Task: estimate the r2SCAN ΔSCF on r2SCAN+rVV10 geometries result for an O atom (in C2HO3Ru; bonded to H and Ru; accepting an H bond from O) of the adsorbed product of the step O-Ru(C5H5)(CO)2* + H2O → O-Ru(OH)(CO)2* + CpH (earlier: RuCpEt(CO)2 binds at O-H and loses Et as C2H6) on α-cristobalite SiO2(101) surface with 4.9 single silanol groups per nm² (adsorption density 0.61 nm⁻²) (remark: its lab check passed, but had no case like this; the product may have lower forms).
Answer: O 1s core ionization energy (relative to the vacuum level of the surface with no adsorbate, calibrated using one experimental peak) 537.72 eV, XPS chemical shift of O 1s from the substrate component -0.25 eV, initial-state contribution to the substrate-referenced oxygen 1s binding-energy shift 0.21 eV and O 1s XPS shift due to final-state effects, measured from the substrate's own peak -0.46 eV